Calculated properties

* ZrSi2-type hafnium digermanide: r2SCAN+rVV10 formation energy -0.5 eV per atom